Simulation summary

## a free-standing (101) film of 8 cation layers cut from polar orthorhombic (Pca21) HfO2, polar axis c, 1×2 cell, with 1 × (OH⁻ added on the positive face and H⁺ added on the negative face) per 73 Å² cell
r2SCAN on r2SCAN+rVV10 geometries results
remark: not checked against measurements
energy of the parent bulk crystal relative to the bulk monoclinic (P21/c) phase: 61.7 meV per cation

## slab model of the orthorhombic Pca21 Hf$_{0.5}$Zr$_{0.5}$O$_{2}$ (001) surface (free-standing, 6 cation layers), P ∥ c, alternating Hf/Zr planes, 1×2 cell, 3 OH⁻ (+ face) and 3 H⁺ (− face) adsorbed per 53 Å²
r2SCAN+rVV10 results
remark: not checked against measurements
energy of the parent bulk crystal relative to the bulk monoclinic (P21/c) phase: 39.3 meV per cation

## a free-standing (101) film of 8 cation layers cut from polar orthorhombic (Pca21) ZrO2, polar axis c, with 2 × (OH⁻ added on the positive face and H⁺ added on the negative face) per 37 Å² cell
LDA on r2SCAN+rVV10 geometries results
remark: not checked against measurements
energy of the parent bulk crystal relative to the bulk monoclinic (P21/c) phase: 40.1 meV per cation